First-principles data

1. m-HfO$_2$, defect pair of substitutional N on the O site and a H interstitial, charge +2, at a 3-fold site of O, C1 symmetry, local vibrational mode: the 3rd highest of 3, mainly a stretch of O-N: HSE06 at r²SCAN's lattice (remark: its lab check passed, but had no case like this) harmonic wavenumber 945 cm-1
2. H-terminated Si(100)-(2×1) (one H per dimer atom), band of the O-C stretch of CH3 bonded to O (mixed with the skeletal bend at Si bonded to C, two O and Si; 3 modes per cell) at the reacting site after the step Si-H* + Si(nPr)(OMe)3 → Si-Si(nPr)(OMe)2* + MeOH, 1.2 nm² cell: DFT (PBEsol) (remark: the product may have lower forms) harmonic wavenumber (intensity-weighted mean) 1077 cm-1
3. β-Si3N4 (space group P63/m), Ge on Si's site next to interstitial H, charge -1, Cs symmetry, local vibrational mode: the 2nd highest of 2, a bend or wag of H across its bond to N: PBEsol at r²SCAN's lattice (remark: may lie within the host's longitudinal optical band) harmonic wavenumber 1134 cm-1
4. α-cristobalite SiO$_2$(101) with a surface NH$_2$ density of 4.9 nm⁻², band of the antisymmetric Hf-Cl stretch of Cl bonded to Hf (one mode per cell) at the reacting site after the step N-H* + HfCl4 → N-HfCl3* + HCl, 1.6 nm² cell: rev-vdW-DF2 (remark: such values missed their lab check in r2SCAN+rVV10; one of several forms of this termination; the product may have lower forms; less sure, as it couples to atoms that were held) harmonic wavenumber 307 cm-1
5. α-Al$_2$O$_3$(0001) (hydroxylated, bridging OH: 15.3 nm⁻²), gain peak (mostly the O-H stretch of weakly hydrogen-bonded OH bonded to two Al; the lower in wavenumber of 2 such) in the infrared difference spectrum (after less before, reacting groups only, field normal to the surface, 20 cm-1 line width) of the step O-H* + SiMe3(NMe2) → O-SiMe3* + HNMe2, 1.4 nm² cell: r²SCAN+rVV10 (remark: such values missed their lab check in r2SCAN+rVV10; the product may have lower forms) harmonic wavenumber 3850 cm-1
6. OH/H-terminated Ge(100)-(2×1) (one of each per dimer, all OH on the same side of the dimer row), band of the Ge-O stretch of OH bonded to Ge (2 modes per cell) at the reacting site after the step O-H* + SiMe3(NMe2) → O-SiMe3* + HNMe2, 1.3 nm² cell: rev-vdW-DF2 (remark: the product may have lower forms) harmonic wavenumber (intensity-weighted mean) 621 cm-1
7. otherwise H-covered 4H-SiC(11-20), band of the bend of SiH bonded to three C (the highest in wavenumber of 3 such; one mode per cell) at the reacting site after the step SiH4(g) → SiH3* + H* (at two bonded surface atoms (bare Si and bare C)), 1.1 nm² cell: rev-vdW-DF2 (remark: the product may have lower forms) harmonic wavenumber 880 cm-1
8. β-Ga$_2$O$_3$ (space group C2/m, No. 12), substitutional Si on the Ga site, charge +1, at a 4-fold site of Ga, Cs symmetry, local vibrational mode: the 3rd highest of 4: PBEsol at r²SCAN's lattice (remark: its lab check passed, but had no case like this; may lie within the host's longitudinal optical band) harmonic wavenumber 833 cm-1
9. gaseous LaOF, name: fluorooxolanthanum: ωB97X-D3(BJ) harmonic wavenumber (mode 1 of 3 in ascending order) 161 cm-1, harmonic wavenumber (mode 2 of 3 in ascending order) 488 cm-1, harmonic wavenumber (mode 3 of 3 in ascending order) 807 cm-1